{"compound": "gaseous InMe2(NCO)", "system": "name: (isocyanato)dimethylindium", "method": "ωB97X-D3(BJ)", "Hirshfeld charge q(In) [e]": 0.72, "net charge on each methyl ligand from Hirshfeld population analysis [e]": -0.15, "Hirshfeld charge on the isocyanato ligand [e]": -0.43}